DFT results

Ag3ZrSc4 (P4/mmm, #123) was studied in r2SCAN meta-GGA, where its bulk elastic modulus equals 76 GPa.